Q: What does SevenNet-l3i5 (machine-learned potential) give for Pt substituting for Cu in chalcopyrite CuInSe2 in I-42d (1 in 8)?
A: The substitution energy is 1.04 eV.

Q: What does PET-OMAD-S (machine-learned potential) give for Pb at the Ag position (site 1 of 2) in Ag2CuAsS4 in I-4 (sublattice concentration 1/8)?
A: The substitution energy is 0.19 eV.